First-principles data

formula  system  method  C–H distance in the transition state, breaking bond [angstrom]  imaginary frequency of the transition state (magnitude, rigid slab) [1/cm]  net atomic Bader charges summed over the adsorbate in the transition state [e]  ZPE correction to the forward barrier [eV]
CH4 dissociation to CH3 + H on Ru(0001) with 6.9 preadsorbed CH3 per nm²  1.02 nm² cell  rev-vdW-DF2  1.52  968  -0.20  -0.12